First-principles data

CaMg2AgIn4 (R-3m)
functional: DFT (r2SCAN)
volume: 23.9 Å³/atom

Zr4Ni3Pd (Pmm2)
functional: DFT (r2SCAN)
unscreened plasma energy of free electrons: 3.39 eV
least unscreened plasma energy over polarisations: 3.07 eV
lowest plasmon: 14.29 eV
sunlight absorbed by an opaque piece: 42 %
daylight through a 10 nm film: 23 %
width of hyperbolic range: 0.00 eV

Cs2ZrBr5Cl (I4mm)
functional: r2SCAN+rVV10 shifted to the HSE06 gap
onset of direct absorption at 1 per μm: 3.98 eV
theoretical onset above band gap: 0.15 eV
onset of direct absorption at 10 per μm: 4.21 eV
direct absorption at 589 nm: 0.00 per μm
efficiency of an ideal solar cell 0.5 μm thick by direct absorption: 0.0 %

SrAlSn3 (I4mm)
functional: DFT (r2SCAN)
interband ε2 (3 eV): 19
interband ε2 (5 eV): 4.7

CsCdMnCl6 (C2)
functional: r2SCAN+U+rVV10
electrons per atom (filled shells, Cs 5p): 6.0
band centre from the valence band top (filled shells, Cs 5p): -6.39 eV
electrons per atom (filled shells, Cd 4d): 10
band centre from the valence band top (filled shells, Cd 4d): -6.79 eV
electrons per atom (filled shells, Mn 3d): 5.0
band centre from the valence band top (filled shells, Mn 3d): -3.64 eV

C11H10Cl2N2O4 (P-1)
functional: r2SCAN+rVV10
volume: 10.5 Å³/atom

LaPt4Au (F-43m)
functional: DFT (r2SCAN)
states at the Fermi level: 0.52 per eV per atom

PrHo3S6 (P21/m)
functional: r2SCAN shifted to the HSE06 gap
refractive index at long wavelengths: 2.50
electronic permittivity: 6.23
refractive index at 589 nm: 2.67
birefringence at long wavelengths: 0.025
birefringence at 589 nm: 0.036
onset of direct absorption at 1 per μm: 2.46 eV

ZrRh7 (Fm-3m)
functional: DFT (r2SCAN)
reflectance (450 nm): 65 %
reflectance (550 nm): 73 %
reflectance (633 nm): 77 %
reflectance (650 nm): 78 %

LaNiF5 (C2/c)
functional: r2SCAN+U
energy above hull: 108 meV/atom
density: 4.35 g/cm³

LiMn3Se2S4 (P-3m1)
functional: r2SCAN+rVV10
permittivity at 633 nm (ε1): 5.7
permittivity at 633 nm (ε2): 12

TlNp2F8 (C2/m)
functional: r2SCAN+U
electrons per atom (filled shells, Tl 6s): 1.9
band centre from the Fermi level (filled shells, Tl 6s): -3.92 eV
electrons per atom (filled shells, Tl 6p): 0.3
band centre from the Fermi level (filled shells, Tl 6p): -5.79 eV
electrons per atom (filled shells, Np 6d): 1.0
band centre from the Fermi level (filled shells, Np 6d): -6.41 eV